DFT results

r2SCAN+rVV10 run on monoclinic ordered Cs₀.₅Na₀.₅LaO₂ (No. 6) finished: volume = 20 Å³ per atom
r2SCAN+U run on Rb2CrF4 (P21/c) (remark: the magnetic order is undecided) finished: magnetic moment = 0.6 μB per atom
r2SCAN+rVV10 run on orthorhombic TiSeI (No. 59), no spin finished: density = 5.35 g/cm³, cohesive energy = 4.17 eV/atom, states at Fermi level = 0.565 per eV per atom
PBE run on orthorhombic CoFeMn (No. 62) finished: volume = 12 Å³ per atom
r2SCAN+U fit to orders run on cubic HeFe₂F₆ (No. 225) finished: magnon bandwidth by the fit to orders = 67 meV, Curie-Weiss temperature by the fit to orders = -712 K, magnon speed by the fit to orders = 22.4 km/s
r2SCAN+U run on CuV2O6 (P21/c) finished: formation energy = -1.9 eV per atom
r2SCAN+U fit to orders run on TlMnCl3 (Pnma), transition: Néel finished: mean-field Néel temperature by the fit to orders = 128 K, Curie-Weiss temperature by the fit to orders = -154 K, magnon bandwidth by the fit to orders = 13 meV, magnon speed by the fit to orders = 5.9 km/s; vs lab value: TlMnCl3 (phase not stated): Curie-Weiss temperature -259 K
r2SCAN run on MgIr3Pt2Zn4 (P4/mmm) finished: magnetic moment = 0.0 μB per atom